When the ($\mathrm{La_{Zr}}$ + $\mathrm{H_{i}}$) complex in zirconium orthosilicate (ZrSiO$_{4}$) (space group I4$_{1}$/amd) (charge +2, spin 1, about C1 symmetry, nucleus: La with 8 O at 2.32 to 2.48 Å and 1 H at 2.67 Å, part of the defect, 4.73 Å from the atom with the most spin) is calculated with DD-PBE0 on HSE06 geometries (remark: the defect's images may have set the spin's place; the isotropic part lacks core polarization), the isotropic part of the ¹³⁹La hyperfine tensor is 21.8 MHz and the anisotropic HF constant b of ¹³⁹La (defined by A∥ = a + 2b) is 7.48 MHz. We ran optB86b-vdW on r²SCAN geometries on Sb diffusing by the vacancy mechanism in tungsten monocarbide (WC) (space group P$\bar{6}$m2) (on the W sublattice, in a pair with one W vacancy) (remark: not checked against measurements) and found that its vacancy–solute binding energy, positive for attraction is 0.75 eV. We ran transition-state theory with Eckart tunneling on CCSD(T)//ωB97X-D3(BJ) on the homogeneous gas reaction MoO$_{2}$Cl$_{2}$ + H$_{2}$S → MoO(OH)(SH)Cl$_{2}$ (addition route) (remark: not checked against measurements; may be far slower at low pressure; its basis overbinds saddles with such heavy atoms, so the barrier is probably too low) and found that its common logarithm of the high-pressure limiting rate coefficient in cm³ molecule⁻¹ s⁻¹ at 100 °C is -26.7, its common logarithm of the high-pressure limiting rate coefficient in cm³ molecule⁻¹ s⁻¹ at 200 °C is -24.1, its common logarithm of the high-pressure limiting rate coefficient in cm³ molecule⁻¹ s⁻¹ at 300 °C is -22.3 and its common logarithm of the high-pressure limiting rate coefficient in cm³ molecule⁻¹ s⁻¹ at 400 °C is -20.9. We ran PW6B95-D3(BJ)//ωB97X-D3(BJ) on the gas-phase protolysis MoH(CH3O)Cp2 + CH3OH → Mo(CH3O)2Cp2 + H2 (remark: the same calculation in ωB97M-V missed its lab check on activation energies) and found that its activation enthalpy ΔH‡ at 298 K for the singlet pathway from isolated reactants is 202.6 kJ mol⁻¹. When a Zn atom (bonded to 4 O at 1.92 to 1.98 Å) in amorphous mixed oxide of indium, gallium and zinc in the atomic proportions 2:1:3 (pristine, quenched model 4) is calculated with r²SCAN with semicore states (remark: such values missed their lab check; a learned potential made the glass), the ⁶⁷Zn NMR quadrupolar coupling parameter C_Q is -20.2 MHz. We ran RPBE on r²SCAN geometries on dissolved Ir in NiSi2 (space group Fm-3m) (rich limits set by the pure elements or spontaneous vacancies, ignoring other compounds) (remark: the same calculation in r2SCAN missed its lab check; may not be converged with the cell's size; this route is in doubt) and found that its equilibrium activation energy Q for diffusion via Si vacancies in the Ni-rich limit, measured from its lowest-energy site is 1.40 eV and its equilibrium activation energy Q for diffusion via Si vacancies in the Si-rich limit, measured from its lowest-energy site is 3.07 eV. We ran r²SCAN with semicore states on an O atom (bonded to 1 In, 1 Ga and 1 Zn at 1.88 to 2.19 Å) in amorphous mixed oxide of indium, gallium and zinc in the atomic proportions 2:1:1 (pristine, quenched model 8) (remark: such values missed their lab check; a learned potential made the glass) and found that its ¹⁷O quadrupolar coupling constant C_Q is 4.05 MHz. We ran r2SCAN meta-GGA on N on O's site next to Zr on Ga's site in β-Ga2O3 (space group C2/m) (in its lowest form at each charge) (remark: the pair may not be bound; not checked against measurements) and found that its relaxation volume for q = +2, E$_{F}$ at the VBM is 10.7 Å3, its defect relaxation volume in charge state +2 at E$_{F}$ = E$_{CBM}$ is 25.2 Å3, its slope of defect formation energy vs. (001) biaxial tensile strain, charge state +2, Fermi level at VBM is -341 meV/% and its strain sensitivity of the charged-state formation energy at the VBM, q = +2, uniaxial tensile stress along [100], signed per unit tensile strain is -123 meV/%. When a lone O ad-atom on Al(110) is calculated with transition-state theory on PBEsol with r²SCAN+rVV10's prefactor (remark: the same calculation in r2SCAN+rVV10 missed its lab check on barriers), the per-path rate constant for hopping in the lowest-barrier direction at 25 °C is 0.37 s⁻¹, the per-path rate constant for hopping in the lowest-barrier direction at 100 °C is 180 s⁻¹, the per-path rate constant for hopping in the lowest-barrier direction at 250 °C is 220000 s⁻¹ and the per-path rate constant for hopping in the lowest-barrier direction at 400 °C is 1.1e+07 s⁻¹. When a Zn atom (bonded to 4 O; 3.77 Å from the defect) at an O vacancy with one H 2.7 Å away (charge -1; as H on metal; the missing O was bonded to 1 In and 2 Zn; the metals nearest to the vacant site are Zn at 1.2 Å, Zn at 1.8 Å, In at 2.3 Å, Ga at 2.9 Å and Ga at 2.9 Å) in amorphous-phase InGaZnO$_{4}$ is calculated with r2SCAN meta-GGA (remark: such values missed their lab check; a learned potential made the glass; metals trap two of the electrons, and in HSE06 such forms are almost never as stable as charge +1; the sign means little, as η is near 1), the ⁶⁷Zn NMR quadrupolar coupling parameter C_Q is -24.8 MHz and the asymmetry parameter η of the electric field gradient tensor is 0.92. We ran r²SCAN+rVV10 on the band of the antisymmetric Al-C stretch of CH3 bonded to Al (mixed with the rock of CH3 bonded to Al; the higher in wavenumber of 2 such; 2 modes per cell) at the reacting site after the step O-SiMe3* + Al2Me6 → O-Al2Me5* + SiMe4 (earlier: SiMe3(NMe2) binds at O-H and loses NMe2 as HNMe2) on hydroxylated α-Al2O3(0001), with 15.3 bridging OH per nm² (1.4 nm² cell) (remark: such values missed their lab check in r2SCAN+rVV10; the product may have lower forms) and found that its intensity-weighted band center in the harmonic approximation is 646 cm-1. When $\mathrm{C_{O}}$ in hafnium zirconate (HfZrO$_{4}$) (space group Pc) (polar orthorhombic phase, Hf and Zr in alternate (001) planes, charge +3, at a 4-fold site of O, C1 symmetry, local vibrational mode: the 2nd highest of 2, an asymmetric O-C-O stretch) is calculated with RPBE at r²SCAN's lattice (remark: its lab check passed, but had no case like this), the ν$_{harm}$ is 977 cm-1.